## Ag3SbTe4 (C2/m), (100) facet
r²SCAN+rVV10 results
surface energy σ: 0.46 J/m2

## FeMn3 (Pmmm), (013) facet
r2SCAN results
surface energy σ: 1.92 J/m2

## TbGeSe3 (P21/c), (100) surface
r²SCAN+D4 results
surface energy σ: 0.39 J/m2

## monoclinic perovskite bismuth scandate, (111) facet
r2SCAN results
surface energy σ: 0.76 J/m2

## Ge3Te2O12 (P-6), (21-30) surface
r2SCAN results
remark: may be polar
surface energy σ: 0.73 J/m2

## GeHf (Pnma), (210) facet
r2SCAN results
surface energy σ: 1.16 J/m2

## Cs4CaH4S (I4/m), (120) surface
r²SCAN+rVV10 results
surface energy σ: 0.26 J/m2

## AgGa3Mg6 (P21/m), (10-2) facet
r2SCAN results
surface energy σ: 0.70 J/m2

## Ag16Ge8Mg7PbSe32 (P-4), (110) facet
r2SCAN results
remark: may be polar
surface energy σ: 0.42 J/m2

## AlInS3 (P31c), (0001) facet
r²SCAN+rVV10 results
remark: may be polar
surface energy σ: 0.20 J/m2

## NaRb2 (P63/mmc), (11-26) facet
r²SCAN+rVV10 results
remark: perhaps lowered by a distortion
surface energy σ: 0.09 J/m2

## UO2(SeO3) (P21/m), (101) surface
r²SCAN+rVV10 results
remark: perhaps lowered by a distortion
surface energy σ: 0.71 J/m2